PFO adsorbed on Rh(211) by rev-vdW-DF2 → closest O(ads)–Rh(surf) contact 2.12 Å, closest P(ads)–Rh(surf) contact 2.24 Å, internal O-P bond length of the adsorbate 1.57 Å, internal P-F bond length of the adsorbate 1.60 Å